Computed values

1. gas-phase reaction Si(CH3)3(OCH3) + SiH3NHSiH3 → Si(CH3)3(N(SiH3)2) + CH3OH, second reactant: a molecular model of an imide bridge; surface modeled: silicon nitride: transition-state theory with Eckart tunneling on PW6B95-D3(BJ)//ωB97X-D3(BJ) (remark: not checked against measurements) log10 rate constant (cm3 molecule-1 s-1, 100 °C, high-P limit) -38.6, log10 rate constant (cm3 molecule-1 s-1, 200 °C, high-P limit) -33.9, log10 rate constant (cm3 molecule-1 s-1, 300 °C, high-P limit) -30.8, log10 rate constant (cm3 molecule-1 s-1, 400 °C, high-P limit) -28.5
2. gas-phase protolysis RuCp2 + HI → RuCpI + CpH: transition-state theory with Eckart tunneling on ωB97M-V//ωB97X-D3(BJ) (remark: this method missed its lab check on rates) log10 rate constant (cm3 molecule-1 s-1, 100 °C, high-P limit) -30.8, log10 rate constant (cm3 molecule-1 s-1, 200 °C, high-P limit) -26.9, log10 rate constant (cm3 molecule-1 s-1, 300 °C, high-P limit) -24.4, log10 rate constant (cm3 molecule-1 s-1, 400 °C, high-P limit) -22.7
3. WO2Cl2 + SiH3 → WO2Cl + SiH3Cl (abstraction, gas phase): transition-state theory with Eckart tunneling on PW6B95-D3(BJ)//ωB97X-D3(BJ) (remark: not checked against measurements; overstated, as the saddle lies below the reactants; strong spin-orbit coupling is left out) log10 rate constant (cm3 molecule-1 s-1, 100 °C, high-P limit) -11.2, log10 rate constant (cm3 molecule-1 s-1, 200 °C, high-P limit) -11.6, log10 rate constant (cm3 molecule-1 s-1, 300 °C, high-P limit) -11.9, log10 rate constant (cm3 molecule-1 s-1, 400 °C, high-P limit) -12.1
4. silylation channel of the gas-phase IrH(CO)4 + Si2H6 reaction leading to Ir(SiH3)(CO)4 + SiH4: transition-state theory with Eckart tunneling on r²SCAN-D4//ωB97X-D3(BJ) (remark: not checked against measurements) log10 rate constant (cm3 molecule-1 s-1, 100 °C, high-P limit) -44.2, log10 rate constant (cm3 molecule-1 s-1, 200 °C, high-P limit) -37.7, log10 rate constant (cm3 molecule-1 s-1, 300 °C, high-P limit) -33.5, log10 rate constant (cm3 molecule-1 s-1, 400 °C, high-P limit) -30.5
5. abstraction reaction RuCl4 + H → RuCl3 + HCl in the gas phase: transition-state theory with Eckart tunneling on r²SCAN-D4//ωB97X-D3(BJ) (remark: not checked against measurements; in ωB97M-V at 300 °C it's limited by collisions, so only an upper bound; a ground state's spin is unsure; needs a change of spin, so may be far slower; a far lower saddle may exist; overstated, as the saddle lies below the reactants) log₁₀ of the high-pressure limiting rate coefficient in cm³ molecule⁻¹ s⁻¹ for the quartet channel at 100 °C -8.7, log₁₀ of the high-pressure limiting rate coefficient in cm³ molecule⁻¹ s⁻¹ for the quartet channel at 200 °C -8.6, log₁₀ of the high-pressure limiting rate coefficient in cm³ molecule⁻¹ s⁻¹ for the quartet channel at 300 °C -8.6, log₁₀ of the high-pressure limiting rate coefficient in cm³ molecule⁻¹ s⁻¹ for the quartet channel at 400 °C -8.5
6. protonolysis reaction SiCl(CH3)3(g) + HI(g) → SiI(CH3)3(g) + HCl(g): transition-state theory with Eckart tunneling on CCSD(T)//ωB97X-D3(BJ) (remark: the same calculation in ωB97M-V missed its lab check on rates; its basis overbinds saddles with such heavy atoms, so the barrier is probably too low) log10 rate constant (cm3 molecule-1 s-1, 100 °C, high-P limit) -35.8, log10 rate constant (cm3 molecule-1 s-1, 200 °C, high-P limit) -31.0, log10 rate constant (cm3 molecule-1 s-1, 300 °C, high-P limit) -27.8, log10 rate constant (cm3 molecule-1 s-1, 400 °C, high-P limit) -25.5
7. gas-phase reaction SiCl3(CH2CH2CH3) + Si(O)(OSiH3)3 → SiCl3(CHCH2CH3) + Si(OH)(OSiH3)3, second reactant: a molecular model of a non-bridging oxygen, which is an Si-O radical; surface modeled: silica: transition-state theory with Eckart tunneling on PW6B95-D3(BJ)//ωB97X-D3(BJ) (remark: not checked against measurements; overstated, as the saddle lies below the reactants) log10 rate constant (cm3 molecule-1 s-1, 100 °C, high-P limit) -13.2, log10 rate constant (cm3 molecule-1 s-1, 200 °C, high-P limit) -14.1, log10 rate constant (cm3 molecule-1 s-1, 300 °C, high-P limit) -14.6, log10 rate constant (cm3 molecule-1 s-1, 400 °C, high-P limit) -15.0
8. the gas-phase reaction HN(CH3)2 + Si(NH2)4 → NH3 + Si(NH2)3(N(CH3)2), second reactant: a molecular model of an amino group; surface modeled: silicon nitride: transition-state theory with Eckart tunneling on CCSD(T)//ωB97X-D3(BJ) (remark: not checked against measurements; part of the path wasn't followed, so the barrier may be higher) log10 rate constant (cm3 molecule-1 s-1, 100 °C, high-P limit) -29.4, log10 rate constant (cm3 molecule-1 s-1, 200 °C, high-P limit) -26.5, log10 rate constant (cm3 molecule-1 s-1, 300 °C, high-P limit) -24.5, log10 rate constant (cm3 molecule-1 s-1, 400 °C, high-P limit) -23.1
9. addition reaction MoO2Cl2 + SiH2Cl2 → MoO(SiH2ClO)Cl3 in the gas phase: transition-state theory with Eckart tunneling on PBE0-D3(BJ)//ωB97X-D3(BJ) (remark: not checked against measurements; may be far slower at low pressure) log10 rate constant (cm3 molecule-1 s-1, 100 °C, high-P limit) -25.0, log10 rate constant (cm3 molecule-1 s-1, 200 °C, high-P limit) -23.0, log10 rate constant (cm3 molecule-1 s-1, 300 °C, high-P limit) -21.6, log10 rate constant (cm3 molecule-1 s-1, 400 °C, high-P limit) -20.6
10. the gas-phase oxidative addition Ir(C2H4)(acac) + NH3 → IrH(C2H4)(acac)(NH2), acac: acetylacetonate: transition-state theory with Eckart tunneling on PBE0-D3(BJ)//ωB97X-D3(BJ) (remark: the same calculation in ωB97M-V missed its lab check on rates; overstated, as the saddle lies below the reactants; may be far slower at low pressure; the pair may be trapped as a complex) log10 rate constant (cm3 molecule-1 s-1, 100 °C, high-P limit) -9.3, log10 rate constant (cm3 molecule-1 s-1, 200 °C, high-P limit) -9.2, log10 rate constant (cm3 molecule-1 s-1, 300 °C, high-P limit) -9.2, log10 rate constant (cm3 molecule-1 s-1, 400 °C, high-P limit) -9.4
11. silylation channel of the gas-phase TiF4 + SiH2Cl2 reaction leading to Ti(SiHCl2)F3 + HF: transition-state theory with Eckart tunneling on CCSD(T)//ωB97X-D3(BJ) (remark: not checked against measurements; its basis overbinds saddles with such heavy atoms, so the barrier is probably too low) log10 rate constant (cm3 molecule-1 s-1, 100 °C, high-P limit) -44.4, log10 rate constant (cm3 molecule-1 s-1, 200 °C, high-P limit) -37.9, log10 rate constant (cm3 molecule-1 s-1, 300 °C, high-P limit) -33.7, log10 rate constant (cm3 molecule-1 s-1, 400 °C, high-P limit) -30.7
12. gas-phase reaction Hf(CH3)2Cp2 + SiCl(OSiH3)3 → Hf(CH3)Cp2Cl + Si(CH3)(OSiH3)3, second reactant: a molecular model of a chloride; surface modeled: silica: transition-state theory with Eckart tunneling on r²SCAN-D4//ωB97X-D3(BJ) (remark: not checked against measurements; part of the path wasn't followed, so the barrier may be higher) log10 rate constant (cm3 molecule-1 s-1, 100 °C, high-P limit) -34.3, log10 rate constant (cm3 molecule-1 s-1, 200 °C, high-P limit) -30.9, log10 rate constant (cm3 molecule-1 s-1, 300 °C, high-P limit) -28.7, log10 rate constant (cm3 molecule-1 s-1, 400 °C, high-P limit) -27.1
13. exchange reaction ScCl3(g) + SiH2I2(g) → ScCl2I(g) + SiH2ClI(g): transition-state theory with Eckart tunneling on ωB97M-V//ωB97X-D3(BJ) (remark: not checked against measurements) log10 rate constant (cm3 molecule-1 s-1, 100 °C, high-P limit) -17.3, log10 rate constant (cm3 molecule-1 s-1, 200 °C, high-P limit) -16.8, log10 rate constant (cm3 molecule-1 s-1, 300 °C, high-P limit) -16.5, log10 rate constant (cm3 molecule-1 s-1, 400 °C, high-P limit) -16.3
14. exchange reaction MoF6(g) + SiCl4(g) → MoClF5(g) + SiCl3F(g): transition-state theory with Eckart tunneling on ωB97M-V//ωB97X-D3(BJ) (remark: not checked against measurements) log10 rate constant (cm3 molecule-1 s-1, 100 °C, high-P limit) -31.6, log10 rate constant (cm3 molecule-1 s-1, 200 °C, high-P limit) -28.0, log10 rate constant (cm3 molecule-1 s-1, 300 °C, high-P limit) -25.6, log10 rate constant (cm3 molecule-1 s-1, 400 °C, high-P limit) -24.0
15. the gas-phase reaction C6H5NH2 + cyclo[OSiH2OSiH2OSiH2OSiH2] → C6H5NHSiH2OSiH2OSiH2OSiH2OH, second reactant: a molecular model of a siloxane ring of four Si; surface modeled: silica: transition-state theory with Eckart tunneling on PBE0-D3(BJ)//ωB97X-D3(BJ) (remark: not checked against measurements) log10 rate constant (cm3 molecule-1 s-1, 100 °C, high-P limit) -32.9, log10 rate constant (cm3 molecule-1 s-1, 200 °C, high-P limit) -29.4, log10 rate constant (cm3 molecule-1 s-1, 300 °C, high-P limit) -27.0, log10 rate constant (cm3 molecule-1 s-1, 400 °C, high-P limit) -25.3
16. oxo-transfer reaction WO2Cl2 + CO → WOCl2 + CO2 in the gas phase: transition-state theory with Eckart tunneling on r²SCAN-D4//ωB97X-D3(BJ) (remark: the same calculation in ωB97M-V missed its lab check on rates; needs a change of spin, so may be far slower; strong spin-orbit coupling is left out) log10 k (k in cm³ molecule⁻¹ s⁻¹, 100 °C, singlet path, high-pressure limit) -25.6, log10 k (k in cm³ molecule⁻¹ s⁻¹, 200 °C, singlet path, high-pressure limit) -22.5, log10 k (k in cm³ molecule⁻¹ s⁻¹, 300 °C, singlet path, high-pressure limit) -20.8, log10 k (k in cm³ molecule⁻¹ s⁻¹, 400 °C, singlet path, high-pressure limit) -19.7
17. gas-phase oxidative addition Ir(EtCp) + CH3OH → IrH(CH3O)(EtCp): transition-state theory with Eckart tunneling on PW6B95-D3(BJ)//ωB97X-D3(BJ) (remark: the same calculation in ωB97M-V missed its lab check on rates; needs a change of spin, so may be far slower; overstated, as the saddle lies below the reactants; may be far slower at low pressure; strong spin-orbit coupling is left out) log10 k (k in cm³ molecule⁻¹ s⁻¹, 100 °C, singlet path, high-pressure limit) -9.4, log10 k (k in cm³ molecule⁻¹ s⁻¹, 200 °C, singlet path, high-pressure limit) -9.4, log10 k (k in cm³ molecule⁻¹ s⁻¹, 300 °C, singlet path, high-pressure limit) -9.7, log10 k (k in cm³ molecule⁻¹ s⁻¹, 400 °C, singlet path, high-pressure limit) -10.4
18. exchange reaction SiHCl3(g) + TiCl4(g) → SiCl4(g) + TiHCl3(g): transition-state theory with Eckart tunneling on CCSD(T)//ωB97X-D3(BJ) (remark: not checked against measurements; its basis overbinds saddles with such heavy atoms, so the barrier is probably too low) log10 rate constant (cm3 molecule-1 s-1, 100 °C, high-P limit) -32.8, log10 rate constant (cm3 molecule-1 s-1, 200 °C, high-P limit) -29.0, log10 rate constant (cm3 molecule-1 s-1, 300 °C, high-P limit) -26.5, log10 rate constant (cm3 molecule-1 s-1, 400 °C, high-P limit) -24.8
19. the gas-phase ligand exchange CuCl + Si2H6 → CuH + SiH3SiH2Cl: transition-state theory with Eckart tunneling on ωB97M-V//ωB97X-D3(BJ) (remark: not checked against measurements) log10 rate constant (cm3 molecule-1 s-1, 100 °C, high-P limit) -15.5, log10 rate constant (cm3 molecule-1 s-1, 200 °C, high-P limit) -14.9, log10 rate constant (cm3 molecule-1 s-1, 300 °C, high-P limit) -14.5, log10 rate constant (cm3 molecule-1 s-1, 400 °C, high-P limit) -14.2
20. ZnCl2 + SiH3 → ZnCl + SiH3Cl (abstraction, gas phase): transition-state theory with Eckart tunneling on PBE0-D3(BJ)//ωB97X-D3(BJ) log10 rate constant (cm3 molecule-1 s-1, 100 °C, high-P limit) -12.4, log10 rate constant (cm3 molecule-1 s-1, 200 °C, high-P limit) -12.4, log10 rate constant (cm3 molecule-1 s-1, 300 °C, high-P limit) -12.3, log10 rate constant (cm3 molecule-1 s-1, 400 °C, high-P limit) -12.3
21. gas-phase ligand exchange Rh(acac)(cod) + Al(CH3)3 → Rh(CH3)(cod) + Al(acac)(CH3)2, acac: acetylacetonate, cod: 1,5-cyclooctadiene: transition-state theory with Eckart tunneling on PBE0-D3(BJ)//ωB97X-D3(BJ) (remark: not checked against measurements; in ωB97M-V at 300 °C it's limited by collisions, so only an upper bound; one step's saddle wasn't found in DFT; overstated, as the saddle lies below the reactants) log10 rate constant (cm3 molecule-1 s-1, 100 °C, high-P limit) -9.5, log10 rate constant (cm3 molecule-1 s-1, 200 °C, high-P limit) -9.5, log10 rate constant (cm3 molecule-1 s-1, 300 °C, high-P limit) -9.9, log10 rate constant (cm3 molecule-1 s-1, 400 °C, high-P limit) -10.7
22. gas-phase ligand exchange ScCp3 + Al(CH3)3 → Sc(CH3)Cp2 + Al(CH3)2Cp: transition-state theory with Eckart tunneling on PW6B95-D3(BJ)//ωB97X-D3(BJ) (remark: not checked against measurements; overstated, as the saddle lies below the reactants) log10 rate constant (cm3 molecule-1 s-1, 100 °C, high-P limit) -15.5, log10 rate constant (cm3 molecule-1 s-1, 200 °C, high-P limit) -14.1, log10 rate constant (cm3 molecule-1 s-1, 300 °C, high-P limit) -13.9, log10 rate constant (cm3 molecule-1 s-1, 400 °C, high-P limit) -13.9
23. gas-phase reaction Mo(cyclo[CH2CHCHCHCHCHCH])(CO)2 + SiF(OH)(OSiH3)2 → MoH(cyclo[CH2CHCHCHCHCHCH])(OSiF(OSiH3)2)(CO)2, second reactant: a molecular model of a silanol beside a fluoride; surface modeled: silica: transition-state theory with Eckart tunneling on r²SCAN-D4//ωB97X-D3(BJ) (remark: not checked against measurements; overstated, as the saddle lies below the reactants) log10 rate constant (cm3 molecule-1 s-1, 100 °C, high-P limit) -13.5, log10 rate constant (cm3 molecule-1 s-1, 200 °C, high-P limit) -14.4, log10 rate constant (cm3 molecule-1 s-1, 300 °C, high-P limit) -14.9, log10 rate constant (cm3 molecule-1 s-1, 400 °C, high-P limit) -15.3
24. the gas-phase oxidative addition RuCl2(CO)2 + Si2H6 → Ru(SiH3)2Cl2(CO)2: transition-state theory with Eckart tunneling on PBE0-D3(BJ)//ωB97X-D3(BJ) (remark: the same calculation in ωB97M-V missed its lab check on rates; needs a change of spin, so may be far slower; may be far slower at low pressure; a path in another spin may be far faster) log10 k (k in cm³ molecule⁻¹ s⁻¹, 100 °C, triplet path, high-pressure limit) -23.0, log10 k (k in cm³ molecule⁻¹ s⁻¹, 200 °C, triplet path, high-pressure limit) -21.1, log10 k (k in cm³ molecule⁻¹ s⁻¹, 300 °C, triplet path, high-pressure limit) -19.8, log10 k (k in cm³ molecule⁻¹ s⁻¹, 400 °C, triplet path, high-pressure limit) -18.9